At the WC level, Fe2MnGeN (I4/mcm, no. 140) (remark: not the ground state) shows a density of states within about 0.2 eV of the Fermi level of 0.816 states/eV per atom, a spin polarisation near the Fermi level of 25.73 % and a largest spin moment on one atom of 1.061 μB.

According to DFT-r2SCAN, MnFe2Al3 (P4/mmm, no. 123) (remark: doubtful: it relaxed to a cell whose proportions differ from the given one's by over 8%) has a density of states within about 0.2 eV of the Fermi level of 0.708 states/eV per atom, a spin polarisation near the Fermi level of -55.86 %, an elastic constant C11 of 25.18 GPa, an elastic constant C12 of 225.6 GPa, an elastic constant C13 of 72.07 GPa and an elastic constant C33 of 170.3 GPa.

At the DFT-r2SCAN level, the (100) surface of CrRu3 (Imm2) (4.0 Å film) (remark: doubtful: a missing or small moment may come from starting with too little spin, or none) shows a density of states within about 0.2 eV of the Fermi level of 1.326 states/eV per atom.

According to MS-PBEl, a (010) film of TiIr (about 8 Å thick ({110} on the underlying tetragonal axes)) has a density of states within about 0.2 eV of the Fermi level of 0.833 states/eV per atom.

According to DFT-r2SCAN, a (0 0 1)-oriented Sc5Rh6Ga surface (Immm, no. 71) (20.0 Å thick) has a density of states within about 0.2 eV of the Fermi level of 0.461 states/eV per atom.

At the DFT-r2SCAN level, a (0 0 1)-oriented V4Al5 surface (I4/mmm, no. 139) (5.3 Å thick) shows a density of states within about 0.2 eV of the Fermi level of 0.907 states/eV per atom.

According to HISS+SOC, ScPdAuZn (F-43m, no. 216) has a density of states within about 0.2 eV of the Fermi level of 0.351 states/eV per atom and a mean Fermi velocity of 8.816 10⁵ m/s.

According to DFT-PBEsol, a (1 0 0)-oriented TiCoGe surface (Pnma, no. 62) (6.1 Å thick) has a density of states within about 0.2 eV of the Fermi level of 0.611 states/eV per atom.

At the PBEsol+SOC level, a (0001) film of Ba (about 14 Å thick, with Eu for the outermost Ba) (remark: doubtful) shows a density of states within about 0.2 eV of the Fermi level of 1.809 states/eV per atom.

At the DFT (LDA) level, a (1 0 0)-oriented Ca2Ir2Ga surface (Immm, no. 71) (6.0 Å thick) (remark: doubtful) shows a density of states within about 0.2 eV of the Fermi level of 0.774 states/eV per atom.

According to HISS, a (1 0 0)-oriented Pt4Pd4Bi surface (I4/mmm, no. 139) (8.5 Å thick) (remark: doubtful: the average over energy may be far from the value at the Fermi level itself, and can even change the other way) has a density of states within about 0.2 eV of the Fermi level of 0.424 states/eV per atom.

At the HSE12s level, a (101) surface slab of La2PdGa10 (~13 Å thick, indexed on the ordered crystal's axes, outermost Ga replaced by In) shows a density of states within about 0.2 eV of the Fermi level of 0.267 states/eV per atom.